Computed values

AgGa₂Al₃ [C2/m, monoclinic], (010) slab, 8.7 Å film by hybrid DFT (HSE06) → theoretical band-gap energy 0.00 eV
ordered Mg₀.₅Hg₀.₅S₀.₂₅Te₀.₇₅ [Pm, monoclinic] by r²SCAN0 → theoretical band-gap energy 1.82 eV
NbSiSb [P4/nmm], (101) surface, 6.6 Å film by HISS → theoretical band-gap energy 0.00 eV
ordered In₀.₅Ga₀.₅S₀.₅Se₀.₅ [P3m1, trigonal], nanosheet, 2 layers by r²SCAN+D3(BJ)-ATM → theoretical band-gap energy 1.53 eV
Ti₄Ni₅Ag₃Al₄ [P4̄3m, cubic] by hybrid DFT (HSE06) → theoretical band-gap energy 0.00 eV
Zr₂NiZn₃ [P6₃/mmc, hexagonal], (101̄0) slab, 4.4 Å film by HISS → theoretical band-gap energy 0.00 eV
Co₂PdSi₂ [P4/mbm, tetragonal], (100) slab, 6.6 Å film by DFT-PBEsol → theoretical band-gap energy 0.00 eV
Ni6SbTe2 [I4mm] by hybrid DFT (HSE06) → theoretical band-gap energy 0.00 eV
Zr₈N₃O₂ [C2/m, monoclinic], (110) slab, 16.5 Å film by hybrid DFT (HSE06) → theoretical band-gap energy 0.00 eV
Mg4Rh8Al3Si [Pm-3m] by hybrid DFT (HSE06) → theoretical band-gap energy 0.00 eV
SrBiSe2F [P4/nmm], sheet, 2 layers by vdW-DF-C09 → theoretical band-gap energy 0.44 eV
TaV₃Pt₁₂ [Fmm2, orthorhombic] by DFT (r2SCAN) → theoretical band-gap energy 0.00 eV
BiInTe3 [P21/m], sheet, 1 layer by DFT (LDA) → theoretical band-gap energy 0.42 eV
KCrOsO6 [P312], (11-20) surface, 10.2 Å film by hybrid DFT (HSE06) (remark: not the ground state) → theoretical band-gap energy 0.53 eV
KGaSe₂ [C2/c, monoclinic], (001) slab, 16.1 Å film by SCAN+rVV10 → theoretical band-gap energy 2.84 eV
Zr₃Mn₂Zn [P4/mmm, tetragonal] by PBEsol+DMFT → theoretical band-gap energy 0.00 eV